Simulation summary

According to r2SCAN+rVV10, RbAcZnTe3 (space group P21/m) has an energy above hull (E_hull) of 60 meV/atom, a cohesive energy of the solid of 3.60 eV atom⁻¹, a D_calc of 5.31 g/cc and a formation energy per atom including spin-orbit coupling of -1.286 eV atom⁻¹.